Ga3Al3N4P2 (Cm) by PET-OMat-S (machine-learned potential) -> formation enthalpy -0.6 eV/atom
InScGaAlO6 (Cm) by WC (remark: doubtful: it includes the strain energy of another functional's geometry) -> formation enthalpy -2.5 eV/atom
Nb₅Se₂S₂ (No. 12) by LAK (remark: doubtful: it includes the strain energy of another functional's geometry) -> formation enthalpy -0.8 eV/atom
Si₈GeCSn₆ (No. 8) by PBE -> formation enthalpy 0.3 eV/atom
Hg₃Mg₃SeS₅ (No. 157) by MACE-MPA-0 (machine-learned potential) -> formation enthalpy -0.8 eV/atom
Ta₂S₅ (No. 59) by PW91 (remark: doubtful: it includes the strain energy of another functional's geometry) -> formation enthalpy -0.7 eV/atom
B₂CTe (No. 156) by LDA -> formation enthalpy 0.8 eV/atom
Ta2Nb5WC2N6 (I4mm) by PET-OMAD-S (machine-learned potential) -> formation enthalpy -0.9 eV/atom
CuNi₃I₈ (No. 12), 2D form, 1L by LDA (remark: doubtful: it includes the strain energy of another functional's geometry) -> formation enthalpy -0.4 eV/atom
ScInAl₂O₆ (No. 146) by r2SCAN (remark: doubtful: it includes the strain energy of another functional's geometry) -> formation enthalpy -3.1 eV/atom
YScAl₂N₄ (No. 25) by PBE -> formation enthalpy -1.3 eV/atom
Zn2SnGeO6 (R3) by r2SCAN (remark: doubtful: it includes the strain energy of another functional's geometry) -> formation enthalpy -1.7 eV/atom